Calculated properties

According to transition-state theory on rev-vdW-DF2//r2SCAN+rVV10, the reaction HfI4 → HfI3* + I* at a full inhibitor layer of butanethiol (bound by BuSH → C4H9S* + ½ H2; 6.1 per nm²), less one molecule per cell, on bare Cu(111) (1.48 nm² cell, gas at 10 Pa) (remark: not checked against measurements; from a constrained structure, not a true saddle; includes a rearrangement of the surface; the inhibitors move aside, over an unknown barrier; the top may be a constrained point on the way into the layer; with estimated vibrations) has a log10 of the rate constant of the reaction from the adsorbed state in s⁻¹ (250 °C) of -0.6.
At the transition-state theory on rev-vdW-DF2//r2SCAN+rVV10 level, HfCl4 adsorbed on bare NiAl(110) (0.92 nm² cell) (remark: not checked against measurements) shows a Arrhenius activation energy of molecular desorption (250 °C) of 1.27 eV, a log10 of the rate constant of molecular desorption in s⁻¹ (150 °C) of 1.6, a log10 of the rate constant of molecular desorption in s⁻¹ (250 °C) of 4.5, a log10 of the rate constant of molecular desorption in s⁻¹ (350 °C) of 6.5 and a log10 of the rate constant of molecular desorption in s⁻¹ (450 °C) of 7.9.
At the HSE06 + transition-state theory with a kT/h prefactor level, a trivalent silicon center bonded to one Si and two O atoms near the interface in SiO₂-covered Si₀.₇₅Ge₀.₂₅(110) strained to match Si (1.4 Å into the amorphous SiO2 from interface 1, total charge +1, reaction: Si-H + H on an anion → bare Si + H2) (remark: one path at one site in one model; this method missed its lab check) shows a log10 of the zero-point-corrected forward rate per second (at 125 °C) of 9.2, a log10 of the zero-point-corrected forward rate per second (at 400 °C) of 11.0, a log10 of the zero-point-corrected reverse rate per second (at 125 °C) of 9.0 and a log10 of the zero-point-corrected reverse rate per second (at 400 °C) of 10.8.
At the optB88-vdW//rev-vdW-DF2 level, NHN(ads) on Ir(111) (remark: the same calculation in rev-vdW-DF2 missed its lab check) shows a formation energy (against NH3(g) and H2(g)) of 1.49 eV.
According to HISS + transition-state theory with r2SCAN prefactors, hydrogen interstitial defect in a-In-Ga-O, In/Ga = 3/1 (180-atom model no. 2) (remark: a learned potential made the glass; the activation energy is too high, to judge by measurements) has a log10 of the defect's diffusivity in cm²/s (charge +1, at 100 °C) of -18.3, a log10 of the defect's diffusivity in cm²/s (charge +1, at 200 °C) of -14.8, a log10 of the defect's diffusivity in cm²/s (charge +1, at 300 °C) of -12.4 and a log10 of the defect's diffusivity in cm²/s (charge +1, at 400 °C) of -10.8.
According to PBEsol ΔSCF on r2SCAN+rVV10 geometries, a Si atom (bonded to N and 3 C) of intact adsorbed SiMe3(NMe2) on TiN(100) (clean surface) (surface coverage 0.86 nm⁻²) (remark: its lab check passed, but had no case like this; the hole is probably overscreened in this small cell) has a core-level Si 2p3/2 binding energy (from the Fermi level, calibrated to one measured line) of 102.33 eV.
According to LAK on r2SCAN geometries, a Ga atom (bonded to 5 O at 1.81 to 2.15 Å) in a-GaZnO (Ga:Zn = 1:2) (undefected host, quenched structure no. 2) (remark: such values missed their lab check; a learned potential made the glass; the sign means little, as η is near 1) has a quadrupole coupling C_Q of ⁷¹Ga of 28.0 MHz.
According to hybrid DFT (HSE06), ZrO₂:(Lu,Ta) in the polar Pca2₁ phase, on 3.12% and 3.12% of cation sites respectively (no applied stress, one SQS realization with cell contents Zr₃₀LuTaO₆₄) (remark: not checked against measurements) has a calculated band gap (counting any defect levels) of 5.31 eV.
At the transition-state theory on rev-vdW-DF2//r2SCAN+rVV10 level, the reaction [C4H3N]H* + Hf(NMe2)4 → [C4H3N]Hf(NMe2)3* + HNMe2 (Hf(NMe2)4 = tetrakis(dimethylamido)hafnium) at a full inhibitor layer of pyrrole (bound by pyrrole → C4H4N* + ½ H2; 4.7 per nm²) on bare W(110) (1.48 nm² cell, gas at 10 Pa) (remark: not checked against measurements; with estimated vibrations) shows a Arrhenius activation energy of desorption of the gaseous product (250 °C) of 0.59 eV and a log10 of the rate constant of desorption of the gaseous product in s⁻¹ (250 °C) of 12.6.
At the DFT (r2SCAN) level, a-In-Ga-Zn-O (In:Ga:Zn = 1:4:1) containing an O_i defect (site relaxing to a peroxide at q = 0, d(O–Ga) = 1.95, 2.09 Å on the first O and 1.92, 1.96 Å on the second, E_F = E_CBM, μ_O = ½E(O₂)) (remark: a learned potential made the glass; not checked against measurements, and a related check on crystals missed; one site in one model) shows a formation energy (charge 0) of 1.19 eV and a formation energy (charge -2) of -1.40 eV.
At the HISS level, the F_O defect in amorphous InGaZnO₄ with a low mass density of 4.75 g cm⁻³ (in place of O that was bonded to Ga at 1.84 and 2.02 Å, In at 2.25 Å and Zn at 2.35 Å, Fermi energy at the conduction band edge, with respect to ½F₂ and ½O₂) (remark: a learned potential made the glass; not checked against measurements; one site in one model) shows a formation energy (charge +1) of -0.36 eV.
According to r2SCAN-D4//ωB97X-D3(BJ), the WO₂ClI···AlClI₂ product complex formed by gas-phase ligand exchange between WO₂Cl₂ and AlI₃ (in the singlet electronic state) (remark: not checked against measurements) has an enthalpy at 298 K relative to the separated reactants of -112.4 kJ/mol.